Simulation summary

O vacancy near the interface of Al-doped HfO2/SiO2 on Si(001), 0.8 Å into the amorphous SiO2 from interface 2, the first interface of SiO2 with HfO2, total charge 0, reaction: Si-Si + HF → Si-F + H-Si / HISS (remark: one path at one site in one model; may include a change elsewhere in the stack; not checked against measurements) / initial-state energy on the reaction path, measured from the bare neutral site and isolated HF: -0.03 eV / energy of the transition state with respect to the neutral site plus free HF: 0.91 eV / formation energy of the final state from the neutral site and gas-phase HF: -1.59 eV